DFT results

| Formula | Symmetry | Theory | Remark | Result |
|---|---|---|---|---|
| monoclinic Ni2CaO4 | P2/c | r2SCAN+U | - | volume magnetization μ0M 0.15 T |
| tetragonal AlPd5Te | P4/mmm | r²SCAN | metallic, and in good metals electrons carry most of the heat | Pugh's ductility index (B/G) 3.18; longitudinal wave speed cL 4.55 km/s; transverse elastic wave velocity vt 2.14 km/s; average speed of sound 2.41 km/s; Debye temperature 281 K; minimum lattice thermal conductivity κ_min 0.75 W/(m K) |